{"compound": "Ta5Zn18", "space_group": "Pmmm", "system": "spin-restricted", "method": "r²SCAN", "heat of formation [eV per atom]": 0.0}
{"compound": "CaMg3Te4", "space_group": "I-42m", "method": "HSEsol", "cell volume per atom [Å^3/atom]": 35}